Calculated properties

## 4H-CSi, Al(Si)-O(C) associate, 4H polytype, charge -1, C1 symmetry
PBEsol at r2SCAN's lattice results
remark: the structure may be metastable in r2SCAN
⟨d(O–Si)⟩ over 2 Si neighbors of the defect O: 1.755 angstrom

## beta-Ga2O3 (C2/m), Ni on Ga's site, charge 0, spin 1/2, on the Ga site with 6 O at a mean 2.00 Å, about C1 symmetry, nucleus: O with 3 Ga at 1.85 to 2.03 Å and 1 Ni at 2.12 Å, 2.12 Å from the atom with the most spin
HSE06 results
smallest-magnitude principal value of the ¹⁷O hyperfine tensor: -36.1 MHz
intermediate-magnitude principal value of the ¹⁷O hyperfine tensor: -36.1 MHz
largest-magnitude principal value of the ¹⁷O hyperfine tensor: -74.4 MHz
core contribution to the ¹⁷O Fermi contact term: 9.85 MHz